DFT results

formula	space group	functional	formation energy [eV/atom]
orthorhombic Sc2GeAs	Cmcm	r2SCAN+rVV10	-1.25
orthorhombic Er6Ga2Al	Immm	r2SCAN+rVV10	-0.49
tetragonal BeSiSb2	I-42d	r2SCAN	0.03
cubic ThRu3C	Pm-3m	r2SCAN	-0.30
orthorhombic YCu6In6	Immm	r2SCAN	-0.19
Nb2Co	I4/mcm	r2SCAN	-0.09
CePt2Au3	Imm2	r2SCAN	-0.67
orthorhombic Pd5Al3	Pbam	r2SCAN	-0.85
orthorhombic Al2HfO5	Cmcm	PBE0	-3.26
monoclinic KCd2Br5	P2_1/m	r2SCAN+rVV10	-1.22
tetragonal Sc5N4	I4/m	r2SCAN	-1.95
Ti3Ru4Si	R-3m	r2SCAN	-0.89